orthorhombic K4ZnBeO4 (I222) by r²SCAN → mean atomic volume 15.3 Å³ per atom
tetragonal LiPN2 (I-42d) by r²SCAN → density 2.95 g/cc, cohesion energy 4.60 eV/atom
orthorhombic CsGeBr2Cl (Cmc21) by HSE06 → computed direct band gap 3.90 eV
tetragonal ScTa2C2N (P4/nmm) by r2SCAN+rVV10 → ΔHf -1.23 eV/atom